Calculated properties

- non-crystalline In–Ga–Zn oxide with [In]:[Ga]:[Zn] = 5:1:6, O atom (bonded to 4 In at 2.13 to 2.56 Å), defect-free, quenched sample 1: r2SCAN meta-GGA (remark: such values missed their lab check; a learned potential made the glass) quadrupole coupling C_Q of ¹⁷O 4.19 MHz, field-gradient asymmetry η 0.13